W2NiPt intermetallic [Pmmm, no. 47], at the lattice parameters of W2RuPt by r²SCAN => bulk resistivity at room temperature 38.5 μΩ cm
hafnium tantalum zirconium nitride HfTa2Zr3N6 [P-6m2, no. 187] by r²SCAN => bulk resistivity at room temperature 52.2 μΩ cm
lanthanum copper aluminum germanide La3CuAl3Ge2 [P-62m, no. 189] by GGA-PBEsol => bulk resistivity at room temperature 90.3 μΩ cm
magnesium nickel arsenide Mg2Ni3As [R-3m, no. 166] by r²SCAN => bulk resistivity at room temperature 14.2 μΩ cm
NbAgGa2 [P4/mmm] by GGA-PBEsol => bulk resistivity at room temperature 10.3 μΩ cm
tantalum gallium zinc carbide Ta4GaZnC2 [P-6m2, no. 187] by GGA-PBEsol => bulk resistivity at room temperature 27.6 μΩ cm
LaCoGa3 intermetallic [I4mm, no. 107] by r²SCAN => bulk resistivity at room temperature 48.4 μΩ cm
Sc2SiTe [R3m, no. 160], at the lattice parameters of Sc2GeTe by r²SCAN (remark: doubtful) => bulk resistivity at room temperature 38.4 μΩ cm
TaNb2W3 [P4/mmm] by GGA-PBEsol => bulk resistivity at room temperature 4.6 μΩ cm
D022 VNi3 by r²SCAN => bulk resistivity at room temperature 13.6 μΩ cm
Hf2WRu intermetallic [P4/mmm, no. 123] by r²SCAN => bulk resistivity at room temperature 11.6 μΩ cm
Nb2MoZn intermetallic [P4/mmm, no. 123] by r²SCAN => bulk resistivity at room temperature 18.1 μΩ cm
barium strontium aluminum germanide BaSrAlGe [Amm2, no. 38] by r²SCAN (remark: doubtful) => bulk resistivity at room temperature 92.6 μΩ cm
AgPt2Si [C2/m], on the lattice of RhPt2Si by GGA-PBEsol => bulk resistivity at room temperature 15.5 μΩ cm
Hf2MoIn intermetallic [P4/mmm, no. 123] by GGA-PBEsol => bulk resistivity at room temperature 29.1 μΩ cm
TiNbSnC [P-3m1], on the lattice of TiNbGaC by GGA-PBEsol => bulk resistivity at room temperature 14.2 μΩ cm
TiTaW2Mo4 [R-3m] by GGA-PBEsol => bulk resistivity at room temperature 5.0 μΩ cm
WMo intermetallic [P2_1/m, no. 11] by GGA-PBEsol => bulk resistivity at room temperature 5.3 μΩ cm
CuGeTe [Pmn21], on the lattice of PdGeTe by GGA-PBEsol => bulk resistivity at room temperature 30.4 μΩ cm
nickel tin antimonide NiSnSb [R-3m, no. 166] by r²SCAN => bulk resistivity at room temperature 18.5 μΩ cm
ZrNiSb [P63mc] by r²SCAN => bulk resistivity at room temperature 34.3 μΩ cm
scandium silicide Sc2Si [P4/nmm, no. 129] by GGA-PBEsol => bulk resistivity at room temperature 59.5 μΩ cm
tantalum nickel silicide TaNiSi [F-43m, no. 216] by r²SCAN (remark: doubtful: two programs disagree under PBEsol) => bulk resistivity at room temperature 72.2 μΩ cm
Si3C [P-4m2, no. 115] by GGA-PBEsol (remark: doubtful) => bulk resistivity at room temperature 59.0 μΩ cm
fcc Cu, (110) biaxial strain, ε∥ = +1.5%, ε⊥ = 0 by GGA-PBEsol => bulk resistivity at room temperature 1.8 μΩ cm [observed: unstrained Cu (fcc, Fm-3m): resistivity = 1.7 μΩ cm (293 K)]
CaZn2La intermetallic [Fm-3m, no. 225] by r²SCAN => bulk resistivity at room temperature 31.6 μΩ cm
Ta4NbCN4 [P3m1, no. 156] by GGA-PBEsol => bulk resistivity at room temperature 22.0 μΩ cm
HfTa2W3 intermetallic [Amm2, no. 38], at the lattice parameters of TiTa2W3 by r²SCAN => bulk resistivity at room temperature 12.9 μΩ cm
SrCu2Zn intermetallic [R-3m, no. 166] by GGA-PBEsol => bulk resistivity at room temperature 9.8 μΩ cm
W6SiAs [Pm-3], on the lattice of V6SiAs by GGA-PBEsol => bulk resistivity at room temperature 9.4 μΩ cm
Ir4Ga3Zn [P4/mmm] by GGA-PBEsol => bulk resistivity at room temperature 4.8 μΩ cm
BaAg5 intermetallic [P6/mmm, no. 191] by GGA-PBEsol => bulk resistivity at room temperature 21.1 μΩ cm